PBEsol predicts that LaCoPO (P4/nmm) has a transport electron phonon coupling (carriers by spin, minority) of 0.15. PBEsol gives Co3Ir (Imm2) a transport electron phonon coupling (carriers by spin, minority) of 0.53.